DFT-PBE predicts that orthorhombic Mn₃FeRu₂As₃ (Amm2) (remark: doubtful: the cell and its end members may not have kept one structure) has an energy of mixing from MnFeAs and MnRuAs in the P-62m structure of 1.628 meV/atom.